Computed values

| Compound | Symmetry | Case | Method | Result |
|---|---|---|---|---|
| Ag₂₀Bi₃F₃₂Ru | I4̄, no. 82 | - | r2SCAN meta-GGA | cell volume per atom 14 Å³ per atom |
| (112)-oriented Ba₂In₂Pd₃PtTl₂ surface | P4̄m2, no. 115 | - | r2SCAN meta-GGA | E_surf 0.7 J m-2 |
| Li₆O₆W | R3̄, no. 148 | - | GGA-PBEsol | cell volume per atom 9 Å³ per atom |
| CuS | R-3m | (0001) surface | the study of adsorption in HSE06 (starting from r²SCAN's structures) | hydrogen adsorption energy calculated with the HSE06 hybrid functional 0.00 eV |